formula, space group, system, functional, remark, ZFS parameter D (spin-spin only) [MHz], absolute value of the rhombic ZFS parameter E (spin-spin part) [MHz]
aluminum nitride, -, "substitutional B impurity at the Al site adjacent to interstitial N, charge +1, spin 1, about Cs symmetry", r2SCAN on HSE06 geometries, such values missed their lab check; the ground state is unsure; not corrected for spin contamination, 17224, 189
4H-silicon carbide, P6₃mc, "substitutional Mg impurity at the Si site adjacent to a substitutional Sc impurity at the Si site, 4H polytype, charge +1, spin 2, on the hexagonal site of Si and the quasi-cubic site of Si, about Cs symmetry", DD-PBE0 on HSE06 geometries, such values missed their lab check; the ground state is unsure; not corrected for spin contamination; values under 150 MHz may be the supercell's, -353, 77
α-Al2O3, R-3c, "C on O's site next to Si on Al's site, charge +1, spin 1, about C1 symmetry", PBEsol on HSE06 geometries, such values missed their lab check; not corrected for spin contamination; values under 150 MHz may be the supercell's, 18550, 137
quartz (silica), P3₂21, "substitutional C impurity at the O site adjacent to the K interstitial, charge +1, spin 1, about C1 symmetry", DD-PBE0 on HSE06 geometries, such values missed their lab check; not corrected for spin contamination, 24614, 213
zirconium silicate, I4₁/amd, "substitutional N impurity at the O site, charge +3, spin 1, about C1 symmetry", DD-PBE0 on HSE06 geometries, "such values missed their lab check; this charge is never the stable one; a lower, rearranged state exists; not corrected for spin contamination", 45720, 265